* •As≡Ga2Al dangling bond with an added F, near the Al2O3/GaAs(001) interface with As termination, 1.0 Å into the GaAs from interface 2, the lower As-terminated (001) face of GaAs against Al2O3: r2SCAN (remark: one site in one model; the site was built around H, so may be tight; a lower structure may be missing; the passivant doesn't stay bonded at the defect; includes a wider rearrangement of the stack; the defect moves or rebonds away from this site; not checked against measurements) fluorine binding energy (positive when bound, relative to the free atom) for a charge-conserving reaction at q = -1 5.24 eV, energy released on binding a free F atom when EF lies at the top of the GaAs valence band 3.66 eV, binding energy relative to an isolated F atom with the Fermi level at midgap of GaAs (positive = bound) 4.52 eV
* nitrogen vacancy with an added fluorine atom near the interface of Si3N4 deposited on the polar faces of GaN, 1.4 Å into the amorphous Si3N4 from interface 2, the N face, (000-1), of GaN against Si3N4: HISS (remark: one site in one model; not checked against measurements) fluorine binding energy (positive when bound, relative to the free atom) for a charge-conserving reaction at q = 0 6.07 eV, energy released on binding a free F atom when EF lies at the top of the GaN valence band 6.79 eV, binding energy relative to an isolated F atom with the Fermi level at midgap of GaN (positive = bound) 4.77 eV, binding energy relative to an isolated F atom with the Fermi level at the conduction band minimum of GaN (positive = bound) 4.60 eV
* Si dangling bond (backed by three Si) with added F near the interface of HfO2/SiO2 on Si(001) (model 2), 0.8 Å into the Si from interface 1, the upper (001) face of Si against SiO2: r2SCAN (remark: one site in one model; the site was built around H, so may be tight; a lower structure may be missing; not checked against measurements) fluorine binding energy (positive when bound, relative to the free atom) for a charge-conserving reaction at q = 0 5.82 eV, Eb vs. free F atom (EF = EV of Si, positive if bound) 5.82 eV, dissociation energy to release a free F atom with the Fermi level at midgap of Si (positive if bound) 5.82 eV, binding energy relative to an isolated F atom with the Fermi level at the Si conduction band minimum (positive = bound) 5.62 eV